Computed values

crystal & case & theory & remark & E$_B$(Sb 3d5/2) (adsorbate-free surface E$_{vac}$ = 0, calibrated to one experimental line) [eV] \\
\hline
α-cristobalite SiO2(101) with 4.9 single silanols per nm² & Sb atom (in C2H7NSSb; bonded to N and S, and to O of the surface) of the adsorbed product of the step O-Sb(NMe2)2* + H2S → O-Sb(NMe2)(SH)* + HNMe2 (earlier: Sb(NMe2)3 binds at O-H and loses NMe2 as HNMe2), coverage 0.61 per nm² & PBEsol ΔSCF on r2SCAN+rVV10 geometries & its lab check passed, but had no case like this; its calibration, in a metal, may not carry over; the product may have lower forms; less sure, as electrons probably drifted into a level that the hole pulls down & 535.85 \\